Computed values

Within HISS, an atomically thin sheet of rhombohedral Ta$_2$WMoO$_{11}$ (R3m) (1 layer thick) (remark: doubtful) is found to have an ionization energy of 10.79 eV.
orthorhombic Ni$_7$PtCu (Fmm2) was studied in GGA-PBEsol, where its enthalpy of formation equals 0.00 eV atom⁻¹.
Within GGA-PBEsol, a (10-10) film of CdO (about 13 Å thick, with Se for the outermost O) is found to have a theoretical band gap of 0.00 eV.
Within GGA-PBEsol, Sr4PdAu7Sn2Ge6 (I-42m) is found to have an enthalpy of formation of -0.57 eV atom⁻¹.
Within HSE, orthorhombic CaGa$_2$Al (Pnma) is found to have an electronic DOS in a window of about ±0.4 eV centered on the Fermi energy of 0.258 states/eV per atom.
orthorhombic SmCuPb (Cmc2$_1$) was studied in GGA-PBEsol, where its unit-cell edge length a equals 4.646 angstrom, its cell length b equals 8.042 angstrom, its lattice parameter c equals 7.491 angstrom, its crystallographic density D$_x$ equals 9.994 g/cc, its average nearest-neighbor distance ⟨d$_{NN}$⟩ equals 2.844 angstrom and its mean Cu–neighbor distance (10 nearest neighbors) equals 3.114 angstrom.
Within MVS, the tetragonal LaIr$_4$Ge$_6$ (0 0 1) surface (I-42m) (film thickness 13.4 Å) is found to have an electronic DOS in a window of about ±0.2 eV centered on the Fermi energy of 0.469 states/eV per atom.
Within LDA, a (1 0 0)-oriented surface of orthorhombic silver aluminum disulfide (AgAlS$_2$) (Pna2$_1$) (film thickness 13.2 Å) is found to have an ionization energy of 6.19 eV.
Within HLE16, a Sn$_{\mathrm{In}}$ center (site 2 of 2) in rhombohedral ScIn$_2$CrO$_6$ (R3) (1 in every 8 substituted) is found to have a M$_{tot}$ per cell of 13 μB and a maximum local spin moment of 3.306 μB.
Within r2SCAN+SOC, a neutral C interstitial in MgPt2Si2 (C2/m) (30-atom cell) is found to have an electronic DOS in a window of about ±0.4 eV centered on the Fermi energy of 0.253 states/eV per atom.
rhombohedral Mg$_2$Al$_3$GaO$_8$ (R-3m) was studied in SevenNet-l3i5 (machine-learned potential), where its bulk modulus equals 177 GPa.
tetragonal AgZn$_2$AlS$_4$ (I-42m) was studied in r²SCAN, where its bulk modulus equals 76 GPa.
A Na$_{\mathrm{In}}$ center in orthorhombic lanthanum indate (1 in every 8 substituted) was studied in r²SCAN, where its unit-cell edge length a equals 5.969 angstrom, its cell length b equals 8.257 angstrom, its lattice parameter c equals 5.728 angstrom, its mean dopant-site bond length (CN = 6) equals 2.274 angstrom and its lattice volume change on a per-atom basis equals 0.288 %.
Within LAK, a Fe$_{\mathrm{Co}}$ center in trigonal TiCo$_2$P$_2$ (P-3m1) (25% Fe substitution) is found to have an electronic DOS in a window of about ±0.4 eV centered on the Fermi energy of 0.705 states/eV per atom.
monoclinic Sr$_3$Au$_2$SnPb$_3$ (Cm) was studied in GGA-PBEsol, where its longitudinal sound speed in the polycrystalline material equals 2.760 km s⁻¹, its polycrystalline transverse sound velocity equals 1.454 km s⁻¹ and its Debye temperature Θ$_D$ from the average sound velocity equals 157.1 K.
Within PET-OMat-S (machine-learned potential), a Bi$_{\mathrm{Ge}}$ center (next to 4 Si) in tetragonal SnSiGe$_2$ (P-4m2) (1 in every 16 substituted) is found to have a substitutional energy of 0.95 eV.
Within rev-vdW-DF2, a neutral Va$_{\mathrm{Ca}}$ center in orthorhombic CaAuAl (Pnma) (supercell of 24 atoms) is found to have an electronic DOS in a window of about ±0.4 eV centered on the Fermi energy of 0.445 states/eV per atom.
SrPbAl₂O₆ (Fm-3m, no. 225) was studied in rSCAN, where its electronic DOS in a window of about ±0.4 eV centered on the Fermi energy equals 0.572 states/eV per atom.
Within HSE, rhombohedral Pt$_2$AgCu$_4$ (R3m) is found to have a theoretical band gap of 0.00 eV.
Within HSE12s, a neutral Se$_{\mathrm{S}}$ center (site 3 of 3) in orthorhombic Zn$_8$S$_5$Se$_3$ (Pmm2) (supercell of 32 atoms) is found to have a theoretical largest E$_g$ near the Fermi energy of 2.709 eV and a theoretical HOMO-LUMO energy gap ΔE$_{HL}$ of 2.709 eV.
An atomically thin sheet of monoclinic W$_3$Mo$_2$S$_6$Se$_4$ (Cm) (1 layer thick) was studied in TASK, where its theoretical E$_g$^dir equals 1.867 eV.
Within SevenNet-l3i5 (machine-learned potential), monoclinic LiLa$_2$ReO$_6$ (P2$_1$/c) is found to have an enthalpy of formation of -2.62 eV atom⁻¹.
the orthorhombic CrPd$_5$Au$_6$ (0 0 1) surface (Immm) (film thickness 17.9 Å) was studied in r²SCAN (remark: not the ground state), where its magnetic moment equals 0.34 μ_B/atom.
the rhombohedral KBiSeTe (11-20) surface (R3m) (film thickness 10.9 Å) was studied in HSE, where its ionization energy equals 4.82 eV.
Within r2SCAN+SOC, ScPdNiGa (F-43m) is found to have an electronic DOS in a window of about ±0.4 eV centered on the Fermi energy of 0.565 states/eV per atom.
Within HSE, an As$_{\mathrm{Mn}}$ center in tetragonal manganese mononitride (MnN) (I4/mmm) (1 in every 16 substituted) is found to have a substitutional energy of 1.97 eV.
Sr4Zn4Bi3AsF4 (I4mm) was studied in r²SCAN, where its V/N equals 21.9 Å3/atom.
Within HSE, B substituting for C (site 3 of 4) in Hf2TiC3 (P-3m1) (1 in 24) is found to have an electronic DOS in a window of about ±0.4 eV centered on the Fermi energy of 0.119 states/eV per atom.
the monoclinic YAgSSe (1 0 0) surface (P2$_1$) (film thickness 12.5 Å) was studied in HSE, where its average nearest-neighbor distance ⟨d$_{NN}$⟩ equals 2.645 angstrom, its extent of the slab's atomic coordinates along the surface normal equals 10.97 angstrom and its closest atom–atom distance equals 2.587 angstrom.
HgTeSe2 (C2/m) was studied in rVV10, where its lowest zone-centre optic mode frequency (negative when imaginary) equals 18.33 cm^-1.
Within HSE, a Sr$_{\mathrm{K}}$ center in rhombohedral KInH (R-3m) (1 in every 8 substituted) is found to have a theoretical HOMO-LUMO energy gap ΔE$_{HL}$ of 0.000 eV.
alpha-Sr2VO4 (I4/mmm) was studied in r2SCAN+rVV10, where its electronic DOS in a window of about ±0.4 eV centered on the Fermi energy equals 0.266 states/eV per atom, its spin polarization ratio near the Fermi energy equals 94.72 % and its maximum local spin moment equals 0.856 μB.